Simulation summary

o-HfO2 (space group Pca21, No. 29), V_Hf center, overall spin moment 1 μB when the defect charge is -3, 0 μB when it is -4, metastable arrangement when it is -4; DD-r2SCAN (remark: one charge is never the lowest (negative U); such barriers missed their lab check, and real ones can be far lower); classical barrier to electron trapping by the defect in charge state -3, from configuration-coordinate curves 1.33 eV; Marcus barrier for electron capture in charge state -3 1.25 eV; Marcus barrier for valence-band hole capture by the -4 charge state 0.08 eV